## NiSc2 (P-62m)
r²SCAN results
unscreened Drude plasma energy: 2.48 eV
lowest of the three principal unscreened plasma energies: 1.56 eV
lowest plasmon frequency: 7.43 eV
solar absorptance of an opaque sample: 49 %
visible light transmission (VLT) through a 10 nm film: 30 %
hyperbolic bandwidth: 0.00 eV

## SnMgPr (I4/mmm)
r²SCAN results
unscreened Drude plasma energy: 2.85 eV
lowest of the three principal unscreened plasma energies: 2.05 eV
lowest plasmon frequency: 12.89 eV
solar absorptance of an opaque sample: 52 %
visible light transmission (VLT) through a 10 nm film: 30 %
hyperbolic bandwidth: 0.00 eV

## TiGeAs (P4/nmm)
r²SCAN results
unscreened Drude plasma energy: 4.71 eV
lowest of the three principal unscreened plasma energies: 2.23 eV
lowest plasmon frequency: 19.05 eV
solar absorptance of an opaque sample: 47 %
visible light transmission (VLT) through a 10 nm film: 19 %
hyperbolic bandwidth: 0.00 eV

## PdRh4Ru2 (R-3m)
r²SCAN results
unscreened Drude plasma energy: 7.75 eV
lowest of the three principal unscreened plasma energies: 6.12 eV
lowest plasmon frequency: 9.33 eV
LSPR quality factor −ε′/ε″ (λ = 633 nm): 0.99
solar absorptance of an opaque sample: 18 %
visible light transmission (VLT) through a 10 nm film: 9 %

## Al2Ir2Ba (P4/nmm)
r²SCAN results
unscreened Drude plasma energy: 3.70 eV
lowest of the three principal unscreened plasma energies: 2.74 eV
lowest plasmon frequency: 12.01 eV
solar absorptance of an opaque sample: 44 %
visible light transmission (VLT) through a 10 nm film: 22 %
hyperbolic bandwidth: 0.00 eV

## Hf5MoN6 (C2/m)
r²SCAN results
unscreened Drude plasma energy: 5.30 eV
lowest of the three principal unscreened plasma energies: 4.16 eV
lowest plasmon frequency: 3.70 eV
extent of the optically clear region above the plasmon energy: 0.00 eV
LSPR quality factor −ε′/ε″ (λ = 633 nm): 0.62
solar absorptance of an opaque sample: 34 %

## Ga4La3Cl (I4/mcm)
r²SCAN results
unscreened Drude plasma energy: 2.60 eV
lowest of the three principal unscreened plasma energies: 2.47 eV
lowest plasmon frequency: 8.46 eV
solar absorptance of an opaque sample: 48 %
visible light transmission (VLT) through a 10 nm film: 23 %
hyperbolic bandwidth: 0.00 eV

## Zn17AgZr (R3m)
r²SCAN results
unscreened Drude plasma energy: 3.50 eV
lowest of the three principal unscreened plasma energies: 3.22 eV
lowest plasmon frequency: 12.42 eV
LSPR quality factor −ε′/ε″ (λ = 633 nm): 0.06
solar absorptance of an opaque sample: 33 %
visible light transmission (VLT) through a 10 nm film: 11 %